DFT results

Within PBE0-D3(BJ), the gas-phase reaction BF2(OH) → BF2 + OH (remark: not checked against measurements) is found to have a bond dissociation enthalpy at 298 K of 612.1 kJ mol⁻¹ and a reaction entropy at 298 K and 1 bar of 158 J/(mol K).

the gas-phase reaction Ti(NMe2)3(OEt) → Ti(NMe2)3 + OEt was studied in ωB97M-V//PBE0-D3(BJ) (remark: not checked against measurements; unsure, as CCSD(T) disagrees), where its bond dissociation enthalpy at 298 K equals 421.6 kJ mol⁻¹, its reaction Gibbs free energy at 298 K and 1 bar equals 368 kJ mol⁻¹, its reaction Gibbs free energy at 500 K and 1 bar equals 328 kJ mol⁻¹ and its reaction Gibbs free energy at 700 K and 1 bar equals 289 kJ mol⁻¹.

the gas-phase reaction PtMe2(tmeda) → PtMe(tmeda) + Me (tmeda: tetramethylethylenediamine) was studied in PBE0-D3(BJ) (remark: not checked against measurements), where its bond dissociation enthalpy at 298 K equals 305.0 kJ mol⁻¹ and its reaction entropy at 298 K and 1 bar equals 180 J/(mol K).

Within ωB97M(2)//PBE0-D3(BJ), the gas-phase reaction W(CO)5(NCMe) → W(CO)5 + MeCN (NCMe: acetonitrile) (remark: this method missed its lab check) is found to have a bond dissociation enthalpy at 298 K of 150.6 kJ mol⁻¹.

the gas-phase reaction MoCl4(NCMe)2 → MoCl3(NCMe)2 + Cl (NCMe: acetonitrile) was studied in ωB97M(2)//PBE0-D3(BJ) (remark: a ground state's spin is unsure), where its bond dissociation enthalpy at 298 K equals 284.5 kJ mol⁻¹.

Within ωB97M-V//PBE0-D3(BJ), the gas-phase reaction NbF4(NiPr2) → NbF4 + NiPr2 (remark: not checked against measurements) is found to have a bond dissociation enthalpy at 298 K of 295.4 kJ mol⁻¹, a reaction Gibbs free energy at 298 K and 1 bar of 236 kJ mol⁻¹, a reaction Gibbs free energy at 500 K and 1 bar of 195 kJ mol⁻¹ and a reaction Gibbs free energy at 700 K and 1 bar of 154 kJ mol⁻¹.

the gas-phase reaction Fe(vtms)(CO)4 → Fe(vtms)(CO)3 + CO (vtms: vinyltrimethylsilane) was studied in ωB97M(2)//PBE0-D3(BJ) (remark: this method missed its lab check; a ground state's spin is unsure), where its bond dissociation enthalpy at 298 K equals 156.7 kJ mol⁻¹.

Within PBE0-D3(BJ), the gas-phase reaction Zr(NMe2)3(acac) → Zr(NMe2)3 + acac (acac: acetylacetonato) (remark: not checked against measurements) is found to have a bond dissociation enthalpy at 298 K of 489.3 kJ mol⁻¹ and a reaction entropy at 298 K and 1 bar of 219 J/(mol K).

Within CCSD(T)//PBE0-D3(BJ), the gas-phase reaction CdH2 → CdH + H is found to have a bond dissociation enthalpy at 298 K of 303.3 kJ mol⁻¹.

Within PBE0-D3(BJ), the gas-phase reaction Ru(C6H6)(C4H6) → Ru(C6H6) + butadiene (C4H6: butadiene) (remark: not checked against measurements) is found to have a bond dissociation enthalpy at 298 K of 342.5 kJ mol⁻¹ and a reaction entropy at 298 K and 1 bar of 199 J/(mol K).

the gas-phase reaction SnMe3(OiPr) → SnMe2(OiPr) + Me was studied in CCSD(T)//PBE0-D3(BJ), where its bond dissociation enthalpy at 298 K equals 289.5 kJ mol⁻¹.

Within ωB97M-V//PBE0-D3(BJ), the gas-phase reaction Pt(CO)3(PF3) → Pt(CO)2(PF3) + CO (remark: not checked against measurements) is found to have a bond dissociation enthalpy at 298 K of 60.1 kJ mol⁻¹, a reaction Gibbs free energy at 298 K and 1 bar of 8 kJ mol⁻¹, a reaction Gibbs free energy at 500 K and 1 bar of -28 kJ mol⁻¹ and a reaction Gibbs free energy at 700 K and 1 bar of -64 kJ mol⁻¹.

Within PBE0-D3(BJ), the gas-phase reaction Zr(OH) → Zr + OH (remark: not checked against measurements; spin-orbit coupling is treated only roughly; a ground state's spin is unsure) is found to have a bond dissociation enthalpy at 298 K of 501.2 kJ mol⁻¹ and a reaction entropy at 298 K and 1 bar of 112 J/(mol K).

the gas-phase reaction CBr3 → CBr2 + Br was studied in ωB97M-V//PBE0-D3(BJ), where its bond dissociation enthalpy at 298 K equals 217.4 kJ mol⁻¹, its reaction Gibbs free energy at 298 K and 1 bar equals 180 kJ mol⁻¹, its reaction Gibbs free energy at 500 K and 1 bar equals 154 kJ mol⁻¹ and its reaction Gibbs free energy at 700 K and 1 bar equals 128 kJ mol⁻¹.

the gas-phase reaction BiH2(NH2) → BiH2 + NH2 was studied in CCSD(T)//PBE0-D3(BJ) (remark: not checked against measurements), where its bond dissociation enthalpy at 298 K equals 213.0 kJ mol⁻¹.

the gas-phase reaction ScCl3(SMe2) → ScCl3 + Me2S was studied in CCSD(T)//PBE0-D3(BJ) (remark: not checked against measurements), where its bond dissociation enthalpy at 298 K equals 136.1 kJ mol⁻¹.

Within ωB97M-V//PBE0-D3(BJ), the gas-phase reaction RhCp(C2H4)2 → RhCp(C2H4) + C2H4 (remark: not checked against measurements) is found to have a bond dissociation enthalpy at 298 K of 158.0 kJ mol⁻¹, a reaction Gibbs free energy at 298 K and 1 bar of 111 kJ mol⁻¹, a reaction Gibbs free energy at 500 K and 1 bar of 78 kJ mol⁻¹ and a reaction Gibbs free energy at 700 K and 1 bar of 46 kJ mol⁻¹.

the gas-phase reaction TiCl3I → TiCl3 + I was studied in PBE0-D3(BJ), where its bond dissociation enthalpy at 298 K equals 224.9 kJ mol⁻¹ and its reaction entropy at 298 K and 1 bar equals 135 J/(mol K).

Within PBE0-D3(BJ), the gas-phase reaction CrO2(NH2)2 → CrO2(NH2) + NH2 (remark: not checked against measurements) is found to have a bond dissociation enthalpy at 298 K of 251.3 kJ mol⁻¹ and a reaction entropy at 298 K and 1 bar of 161 J/(mol K).

the gas-phase reaction TiF(OH)3 → Ti(OH)3 + F was studied in r2SCAN-D4//PBE0-D3(BJ), where its bond dissociation enthalpy at 298 K equals 587.1 kJ mol⁻¹.

Within ωB97M(2)//PBE0-D3(BJ), the gas-phase reaction Sr(acac)2 → Sr(acac) + acac (acac: acetylacetonato) (remark: not checked against measurements) is found to have a bond dissociation enthalpy at 298 K of 484.1 kJ mol⁻¹.

Within ωB97M(2)//PBE0-D3(BJ), the gas-phase reaction Ru(acac)2 → Ru(acac) + acac (acac: acetylacetonato) (remark: not checked against measurements; a ground state's spin is unsure) is found to have a bond dissociation enthalpy at 298 K of 445.8 kJ mol⁻¹.

the gas-phase reaction YCl2(NH2) → YCl2 + NH2 was studied in CCSD(T)//PBE0-D3(BJ) (remark: not checked against measurements), where its bond dissociation enthalpy at 298 K equals 422.1 kJ mol⁻¹.

Within ωB97M-V//PBE0-D3(BJ), the gas-phase reaction VCl3(NHtBu) → VCl3 + NHtBu (remark: not checked against measurements; unsure, as CCSD(T) disagrees) is found to have a bond dissociation enthalpy at 298 K of 265.1 kJ mol⁻¹, a reaction Gibbs free energy at 298 K and 1 bar of 209 kJ mol⁻¹, a reaction Gibbs free energy at 500 K and 1 bar of 169 kJ mol⁻¹ and a reaction Gibbs free energy at 700 K and 1 bar of 130 kJ mol⁻¹.

the gas-phase reaction Ta(iPr)Cl4 → TaCl4 + iPr was studied in ωB97M(2)//PBE0-D3(BJ), where its bond dissociation enthalpy at 298 K equals 209.4 kJ mol⁻¹.

Within r2SCAN-D4//PBE0-D3(BJ), the gas-phase reaction Fe(acnac)2 → Fe(acnac) + acnac (acnac: 4-methylamino-3-penten-2-onato) (remark: not checked against measurements; a ground state's spin is unsure) is found to have a bond dissociation enthalpy at 298 K of 461.8 kJ mol⁻¹.

Within r2SCAN-D4//PBE0-D3(BJ), the gas-phase reaction SiCpF3 → SiF3 + Cp (remark: not checked against measurements) is found to have a bond dissociation enthalpy at 298 K of 317.4 kJ mol⁻¹.

the gas-phase reaction Ti(OMe)4(PH3) → Ti(OMe)4 + PH3 was studied in CCSD(T)//PBE0-D3(BJ) (remark: not checked against measurements; a ligand is only loosely held), where its bond dissociation enthalpy at 298 K equals 11.0 kJ mol⁻¹.

Within r2SCAN-D4//PBE0-D3(BJ), the gas-phase reaction WO → W + O (remark: not checked against measurements; spin-orbit coupling is treated only roughly; a ground state's spin is unsure) is found to have a bond dissociation enthalpy at 298 K of 655.5 kJ mol⁻¹.

the gas-phase reaction SH → S + H was studied in ωB97M(2)//PBE0-D3(BJ) (remark: not checked against measurements), where its bond dissociation enthalpy at 298 K equals 352.2 kJ mol⁻¹.

the gas-phase reaction YCl3(CO) → YCl3 + CO was studied in CCSD(T)//PBE0-D3(BJ) (remark: not checked against measurements), where its bond dissociation enthalpy at 298 K equals 58.6 kJ mol⁻¹.

the gas-phase reaction Al(dmae)3 → Al(dmae)2 + dmae (dmae: 2-dimethylaminoethoxo) was studied in ωB97M-V//PBE0-D3(BJ) (remark: not checked against measurements), where its bond dissociation enthalpy at 298 K equals 531.3 kJ mol⁻¹, its reaction Gibbs free energy at 298 K and 1 bar equals 468 kJ mol⁻¹, its reaction Gibbs free energy at 500 K and 1 bar equals 422 kJ mol⁻¹ and its reaction Gibbs free energy at 700 K and 1 bar equals 376 kJ mol⁻¹.